[TM] La2YBiTe2 (Imm2), -2.4% uniaxial strain along [001]: D(E) averaged from about 0.2 eV below to about 0.2 eV above EF = 0.552 states/eV per atom
[DFT-HSE06] K2ScTlCl6 (R3), R3 order with 30% unlike pairs: relative energy taking the R3 atomic ordering with 100% unlike-species pairs as zero = -0.842 meV/atom